{"formula": "second transition state in the aqueous oxidation of the Si-Si bond of SiH2(OH)-Si(SiH3)3 (a cluster model of silicon) by HO2⁻", "case": "3 further explicit waters, etchant at 1 mol/L, multistep oxidation; at this point: Si-O forms, Si-Si breaks and O-O breaks", "xc": "ωB97M-V/SMD//B3LYP-D4", "Si-Si Wiberg bond order (bond to the leaving group)": 0.59, "intrinsic atomic orbital charge on the central Si [e]": 1.09, "intrinsic atomic orbital charge on the leaving Si [e]": -0.27}
{"formula": "amorphous Al2O3 with 7.2 OH/nm²", "case": "reaction [C2H5S2]* + MoO2Cl2 → Cl* + [C2H5S2]MoO2Cl at a full inhibitor layer of 1,2-ethanedithiol (bound by ethanedithiol + OH* → C2H5S2* + H2O; 2.7 per nm²), less one molecule per cell,, at a gas pressure of 10 Pa, in a 1.11 nm² simulation cell", "xc": "transition-state theory on rev-vdW-DF2//r2SCAN+rVV10", "remark": "not checked against measurements; one patch of a glass that a learned potential made; the slab has a lower form; with estimated vibrations", "Arrhenius activation energy of the reaction from the adsorbed state (400 °C) [eV]": 0.84, "log10 of the rate constant of the reaction from the adsorbed state in s⁻¹ (400 °C)": 7.0, "log10 of the reverse rate constant in s⁻¹ (400 °C)": 8.4, "log10 of the reaction probability per collision (400 °C)": -1.9}
{"formula": "gas-phase dissociative ionization e⁻ + SiEt(NMe2) → Si(NMe2) + C2H5⁺ + 2 e⁻", "xc": "CCSD(T)//ωB97X-D3(BJ)", "remark": "not checked against measurements", "thermochemical threshold energy at 0 K [eV]": 10.97}
{"formula": "layered hexagonal (held flat) GaN with Sc on 50% of the cation sites, with the dopants filling adjacent basal planes in turn", "case": "stress-free, Ga24Sc24N48 cell", "xc": "HSE06 on r2SCAN+rVV10 geometries", "remark": "not checked against measurements", "highest filled level relative to the wurtzite phase's (aligned at the anions) [eV]": 0.57, "lowest empty level relative to the wurtzite phase's (aligned at the anions) [eV]": 0.16}